DFT results

WC run on V3GeN (space group Cmcm), (110) surface, 11.5 Å film finished: density of states within about 0.2 eV of the Fermi level = 0.824 states/eV per atom
PBE run on VMnB4 (space group Pmmm) finished: density of states within about 0.4 eV of the Fermi level = 0.449 states/eV per atom, spin polarisation near the Fermi level = 7.03 %, largest spin moment on one atom = 1.672 μB
PBEsol run on PdMnGe (space group P6̄2m, no. 189), Mo(Mn) defect, 1 in 9 finished: lattice constant a = 7.054 Å, lattice constant c = 2.990 Å, mean distance from the doped site to its 13 nearest neighbours = 2.809 Å, change in volume per atom = 1.026 %
SevenNet-0+D3(BJ) (machine-learned potential) run on MoWS₄ (space group Pmma, no. 51) finished: volume = 17.2 Å³/atom
PBEsol run on ferroelectric LiTaO3 (space group R3c), (11-20) surface, 10.3 Å film finished: mean distance to the nearest neighbour = 1.887 Å, distance between the film's outermost nuclei = 9.649 Å
r2SCAN run on SnNaSb (space group P6₃mc, no. 186), Se(Sb) defect, 1 in 8 finished: calculated gap between filled and empty levels = 0.000 eV
r²SCAN+rVV10 run on SnGeO₂ (space group P4/nmm, no. 129) finished: lattice constant a = 3.681 Å, lattice constant c = 9.068 Å
optB88-vdW run on ZrTiSi4 (space group Amm2), neutral Zr interstitial, 30-atom cell, from the pure elements (remark: doubtful: it includes the strain energy of another functional's geometry) finished: formation energy = 6.03 eV
r2SCAN run on tetragonal strontium nickel tungstate, N(O) defect (6-fold site), 8.33% N finished: calculated gap between filled and empty levels = 0.000 eV
AM05 run on alpha-MoSi2 (space group I4/mmm), (110) surface, 9.1 Å film finished: work function = 4.18 eV [measured: MoSi2 (I4/mmm): work function = 4.73 eV]
PET-OMat-S+D3(BJ) (machine-learned potential) run on Janus SnSSe (space group P3m1), neutral S-on-Sn antisite, under +0.8% of biaxial strain in the (0001) plane, 27-atom cell, from the pure elements finished: formation energy = 2.25 eV
PBE run on Si₂GeSn(112̄0) surface (space group P3m1, no. 156), 6.2 Å film, hydrogen-capped finished: calculated smallest direct gap = 2.285 eV
PBEsol run on NbTaCN (space group Pmm2, no. 25) finished: lattice constant a = 3.124 Å, lattice constant b = 4.393 Å, lattice constant c = 6.290 Å
PBEsol run on 2H-aluminium nitride(101̄0) surface, 5.4 Å film finished: ionization potential = 5.82 eV [measured: AlN (P63mc): ionisation energy = 9.5 eV (air-exposed epitaxial film, unchanged after sputter and anneal, synchrotron ARUPS)]
PBE0 run on Zn₂MgCdO₄ (space group Amm2, no. 38) (remark: doubtful: it includes the strain energy of another functional's geometry) finished: energy of mixing from CdZn3O4 and CdMg3O4 in the Amm2 structure = -2.752 meV/atom
PBE run on InAlN2 (space group Pmc21), (010) surface, 11.6 Å film finished: mean distance to the nearest neighbour = 1.954 Å, distance between the film's outermost nuclei = 9.412 Å, shortest distance between two atoms = 1.895 Å
r²SCAN+rVV10 run on PtTiSe₃Te (space group Pm, no. 6), sheet, 1 layer (remark: doubtful) finished: ionization potential = 4.96 eV
PBE run on rock-salt lead monotelluride (space group Fm3̄m, no. 225) finished: calculated widest gap near the Fermi level = 0.779 eV, calculated gap between filled and empty levels = 0.779 eV [measured: band gap = 0.31 eV (cubic, 298 K)]
PBEsol run on Hg₂SSe (space group P4̄m2, no. 115), V(S)× defect, 32-atom cell, from the pure elements finished: formation energy = 1.34 eV
PBE+D3 run on BiSbI₆ (space group R3, no. 146), sheet, 2 layers finished: electron affinity = 3.93 eV
PBE+D3(BJ) run on Zr2Mo2S7Br (space group P3m1), middle pair (remark: doubtful) finished: density of states within about 0.4 eV of the Fermi level = 0.366 states/eV per atom
HSE06 run on Al₂GaPAs₂(010) surface (space group Imm2, no. 44), 12.0 Å film finished: electron affinity = 3.95 eV
PBE run on NbTaC₂(112̄0) surface (space group P6̄m2, no. 187), 9.1 Å film finished: calculated band gap = 0.00 eV
GW (G₀W₀@PBE) run on Al5GaP2As3Sb (space group Cm) finished: calculated band gap = 1.64 eV
PET-OMat-S+D3(BJ) (machine-learned potential) run on GeSSe (space group P3m1, no. 156), sheet, 3 layers finished: cleavage energy = 0.36 J/m2
BLYP run on hafnium zirconate (space group Pmmn, no. 59) (remark: doubtful: it includes the strain energy of another functional's geometry) finished: formation energy = -3.55 eV/atom
PBEsol run on MoSTe, sheet finished: calculated widest gap near the Fermi level = 1.170 eV, calculated gap between filled and empty levels = 1.170 eV
r2SCAN run on zircon-type lutetium vanadate(110) surface, 7.5 Å film finished: electron affinity = 4.86 eV
LDA run on diamond-cubic Ge (space group Fd-3m), (001) surface, 5.7 Å film, hydrogen-capped finished: surface energy relative to the bulk and H2 molecules = 0.271 J/m²
PBEsol run on Nb₂PdS₃Se₃, V(Nb)× defect (next to 4 S and 3 Se) in a sheet, 27-atom cell finished: density of states within about 0.4 eV of the Fermi level = 0.194 states/eV per atom
revPBE run on AuCu3-type In₃Sc (space group Pm3̄m, no. 221) (remark: doubtful) finished: mean Fermi velocity = 5.747 10⁵ m/s
LDA run on GaS (space group R3m), sheet, 3 layers finished: electron affinity = 4.24 eV